Sc3Zn2Al (P-3m1, #164)
functional: LDA
formation energy from the elements: -0.40 eV atom⁻¹

MgSnHg2S4 (I-42m, #121)
functional: r²SCAN
electron band mass: 0.47 m_e

Sr4NBiO (I4mm)
functional: r²SCAN-L
hole effective mass (harmonic mean over directions): 0.385 m_e

BaMgGaSn2 (I-4m2, #119)
functional: r²SCAN
formation energy from the elements: -0.46 eV atom⁻¹

Sr2NiCuSb2 (P-6m2), +2.4% biaxial strain in the (0001) plane
functional: r²SCAN
a-axis length: 4.511 Å
lattice constant c: 9.033 Å
volumetric mass density: 5.642 g/cm3
mean NN distance: 2.875 Å
shortest Cu–X distance (X in the first shell): 2.605 Å
maximum first-shell bond length around copper: 2.605 Å

AlB2-type manganese diboride, +1.12% shear deformation between [0001] and [11-20]
functional: HSE06
calculated band gap: 0.00 eV
experiment: unstrained MnB2 (P6/mmm): band gap = 0 eV (a metal, no gap)

Zr5TiSi4 (P4/m, #83)
functional: HSE06
average DOS within approximately ±0.2 eV of the Fermi level: 0.619 states/eV per atom

Ti3GaC (Cmcm, #63)
functional: MACE-MPA-0 (machine-learned potential)
K0: 140 GPa

MgZn2O3 (I4/mmm), +1.6% biaxial strain in the (001) plane
functional: r²SCAN
strain energy: 3.786 meV per atom
mean in-plane normal stress in the tension-positive convention: 3.838 GPa

GaB2As2Sb (I-4m2, #119)
functional: LDA
c44: 88.73 GPa
νH: 0.211
Vickers hardness predicted by an empirical model: 11.39 GPa
longitudinal wave speed cL in a polycrystal: 5.985 km s⁻¹
transverse elastic wave velocity in the polycrystal: 3.623 km s⁻¹
Debye temperature ΘD from the average sound velocity: 459.3 K

RbAlIn2I6 (R3)
functional: HISS+SOC
calculated minimum direct band gap: 2.793 eV

YScInN3 (P3m1, #156), under biaxial strain of -1.5% in the (10-10) plane
functional: SG4
strain energy: 7.233 meV per atom
mean in-plane normal stress in the tension-positive convention: -6.098 GPa

NbW2Mo9 (Immm, #71)
functional: AM05
average DOS within approximately ±0.4 eV of the Fermi level: 0.584 states/eV per atom

magnesium pyrovanadate (Mg2V2O7) (C2/m, #12)
functional: HSE06
remark: doubtful: the cells may differ in a second way, such as a distortion that only some of them made, so their differences needn't come from the stated change
calculated band gap: 3.92 eV

RbGaGeBr6 (P312, #149)
functional: MACE-MPA-0 (machine-learned potential)
formation energy from the elements: -1.08 eV atom⁻¹

YInSc2Te2 (P4mm, #99)
functional: LDA
average DOS within approximately ±0.4 eV of the Fermi level: 0.854 states/eV per atom